[r2SCAN+rVV10] MgPdF6 (01-12) (R-3) deposited on HfO2 (110) (Fm-3m): work of interfacial separation = 0.712 J m⁻², shortest nearest-neighbor distance across the interface = 2.09 angstrom, dipole-induced potential shift at the interface = 1.57 eV
[r2SCAN+rVV10] AlF3 (0001) (R-3c) deposited on Al2O3 (0001) (R-3c), coincidence cell 2: work of interfacial separation = 1.03 J m⁻², shortest nearest-neighbor distance across the interface = 1.77 angstrom, dipole-induced potential shift at the interface = 1.05 eV
[r2SCAN] rhombohedral ZrTaC2 [R-3m, no. 166]: magnetic moment per atom = 0.00 μB/atom
[r2SCAN with hybrid band edges] amorphous Nb2Zr2O9 in contact with 4H-SiC (remark: a learned potential made the glass): VBO (barrier for holes) = 2.33 eV
[r2SCAN+rVV10] Ti5Si3 (10-10) (P63/mcm) deposited on Si2N2O (110) (Cmc21): shortest nearest-neighbor distance across the interface = 2.12 angstrom, dipole-induced potential shift at the interface = -0.537 eV
[r2SCAN+rVV10] GdTaO4 (010) (P2/c) deposited on HfSiO4 (110) (I41/amd): work of interfacial separation = 1.26 J m⁻², shortest nearest-neighbor distance across the interface = 2.05 angstrom, dipole-induced potential shift at the interface = -0.467 eV
[r2SCAN] zircon-type hafnium(IV) silicate(100) surface: IE (semilocal DFT) = 8.32 eV, semilocal electron affinity χ = E_vac − EC = 2.32 eV
[r2SCAN+rVV10 with HSE06 band edges] NdMg2 (110) (Fd-3m) deposited on SiO2 (100) (I-42d) (remark: this method failed a lab check: a barrier's change between two metals on one substrate; 4f levels left out): n-type SBH = 2.48 eV, p-type SBH = 5.35 eV
[r2SCAN+rVV10 with HSE06 band edges] BaWO4 (001) (I41/a)/PbTiO3 (100) (Pm-3m) junction: VBO (BaWO4 − PbTiO3) = -2.17 eV, CBO (BaWO4 − PbTiO3) = 1.34 eV
[r2SCAN+rVV10] Sn (110) (I41/amd) deposited on TiH2 (101) (I4/mmm), coincidence cell 2: work of interfacial separation = 1.22 J m⁻², shortest nearest-neighbor distance across the interface = 2.30 angstrom, work function of Sn minus that of TiH2 = 0.378 eV
[r2SCAN+rVV10 with HSE06 band edges] AlInN2 (010) (Pmc21) [wurtzite (10-10)]/ScAl3N4 (010) (Cm) [wurtzite (11-20)] junction: VBO (AlInN2 − ScAl3N4) = 0.204 eV, CBO (AlInN2 − ScAl3N4) = -2.32 eV
[r2SCAN with HSE06 band edges] W on amorphous HfSiO4 (remark: a learned potential made the glass; doubtful): p-type SBH = 4.49 eV